DFT results

crystal	system	theory	remark	result
polar o-ZrO2 with 6.25% of the cations replaced by Bi and 1.56% of the O sites left vacant as compensation	0 GPa, Zr30Bi2O63 quasirandom supercell, single configuration	r2SCAN+rVV10	-	mean static relative permittivity at constant strain 26.0; static dielectric tensor component ε_11 at fixed strain, with 1 along the long axis a 22.3; ε_b at fixed strain (static) 27.2; ε_cc(0) at fixed strain, c being the polar axis 28.5
tetragonal (P42/nmc) HfO2 with Ce on 6.25% of the cation sites, with the dopants filling adjacent cation planes in turn, normal to the polar phase's c axis	stress-free, Hf30Ce2O64 cell	r2SCAN	the same calculation in r2SCAN+rVV10 missed its lab check; functionals disagree widely	mean static relative permittivity at constant strain 123.9; smallest principal component of the clamped static dielectric tensor 18.2; intermediate principal static dielectric constant at constant strain 169.4; greatest principal value of the static relative permittivity tensor at zero strain change 184.2
aluminum and cerium co-doped monoclinic HfO2 (P21/c) on 12.5% and 6.25% of cation sites respectively, with 3.12% of O sites vacant for charge compensation	0 GPa, Hf26Al4Ce2O62 quasirandom supercell, single configuration	LDA	-	mean static relative permittivity at constant strain 18.6; smallest principal component of the clamped static dielectric tensor 15.9; intermediate principal static dielectric constant at constant strain 18.6; greatest principal value of the static relative permittivity tensor at zero strain change 21.4
polar o-ZrO2 with 3.12% of the cations replaced by Ba and 1.56% of the O sites left vacant as compensation	(001) film, biaxial strain ε = -1%, one quasi-random cation arrangement in a Zr31BaO63 cell	PBEsol	not checked against measurements	mean static relative permittivity at constant strain 25.6; κ along the surface normal of the film (static, fixed strain) 27.9; average high-frequency dielectric constant ε_∞ 5.49; static dielectric tensor component ε_11 at fixed strain, with 1 along the long axis a 22.3; ε_b at fixed strain (static) 26.7; ε_cc(0) at fixed strain, c being the polar axis 27.9
titanium-doped Hf0.5Zr0.5O2, monoclinic P21/c polymorph, 6.25% cation-site doping	-1% biaxial strain relative to the polar phase's (111) plane, lowest-energy orientation for this phase, one Hf15Zr15Ti2O64 SQS cell	LDA	not checked against measurements; the monoclinic phase is strongly distorted	mean static relative permittivity at constant strain 23.3; out-of-plane static dielectric constant at constant strain, long axis about 55° and twofold axis about 55° off the film normal, the normal lying in its acute angle 21.6; average high-frequency dielectric constant ε_∞ 5.24; smallest principal component of the clamped static dielectric tensor 16.7; intermediate principal static dielectric constant at constant strain 22.8; greatest principal value of the static relative permittivity tensor at zero strain change 30.5
polar o-Hf0.25Zr0.75O2 with 3.12% of the cations replaced by Ca and 1.56% of the O sites left vacant as compensation	0 GPa, Zr24Hf7CaO63 quasirandom supercell, single configuration	r2SCAN	-	mean static relative permittivity at constant strain 24.9; static dielectric tensor component ε_11 at fixed strain, with 1 along the long axis a 21.2; ε_b at fixed strain (static) 26.3; ε_cc(0) at fixed strain, c being the polar axis 27.1
tetragonal P42/nmc ZrO2 with Ca substituting 6.25% of the cation sites and charge-compensating vacancies on 3.12% of the O sites	0 GPa, Zr30Ca2O62 quasirandom supercell, single configuration	LDA	the same calculation in r2SCAN+rVV10 missed its lab check; the cell is held, and may deform if free; functionals disagree widely	mean static relative permittivity at constant strain 36.0; smallest principal component of the clamped static dielectric tensor 24.3; intermediate principal static dielectric constant at constant strain 38.9; greatest principal value of the static relative permittivity tensor at zero strain change 44.9
rutile TiO2	fully strained epitaxial (101) film on WO2, P1 phase, ideal rutile axes, monodomain, T = 0 K, fixed strain	r2SCAN+rVV10 with PBEsol's Born charges and ε∞	this method missed its lab check; undoped rutile TiO2 comes out much too soft	avg. static dielectric constant κ 108; static out-of-plane permittivity 101; static dielectric tensor component ε_aa 80.2; static κ along the b axis 92.0; c-axis static dielectric constant 151